First-principles data

the aqueous cleavage of the Sn-N bond of Sn(OH)3-NHSn(OH)3 (a cluster model of the oxidised surface of a nitride of Sn) by H3PO4, 3 further explicit waters, etchant at 1 mol/L, a path on which the metal first binds the new group | ωB97M-V/C-PCM//B3LYP-D4 (remark: this method missed its lab check; no saddle was found, so a constrained structure stands in for it; includes the metal's uptake of water; the metal may hold too few waters; forms with a further bridge, which can be much lower, were left out) | Gibbs free energy of TS2 (Sn–N bond cleavage) relative to the separated reactants at 25 °C -62.1 kJ/mol